Calculated properties

formula	symmetry	system	theory	remark	surface energy σ [J m⁻²]	experiment
Ni	#225	(401) surface, unreconstructed (100) vicinal	r2SCAN+rVV10 on rescaled PBEsol geometries	not checked against measurements	3.01	Ni (Fm-3m): mean surface energy 2.28 J/m² (crystal-vapor)